Computed values

We ran PBEsol+U on a (001)-oriented O5 Sn2 Zn1 surface (Cmcm) (thickness t = 10.4 Å) (remark: doubtful: it includes the strain energy of another functional's geometry) and found that its surface energy per unit area is 1.70 J/m^2.
We ran PBE+D3(BJ) on a 2D sheet of Hg2 I1 P1 (R3m) (1-layer-thick film) and found that its electronic DOS in a window of about ±0.2 eV centered on the Fermi energy is 0.047 states/eV per atom.
When the (001) surface of rock-salt LuBi (Fm-3m) (15.6 Å film) is calculated with PBE, the work function φ is 3.98 eV.
As measured, Hg3S2Cl2 (I213) has a band gap of 2.56 eV (indirect). We ran LDA on alpha-Hg3S2Cl2 and found that its calculated maximum gap around the Fermi energy is 1.886 eV and its calculated HOMO-LUMO gap is 1.886 eV.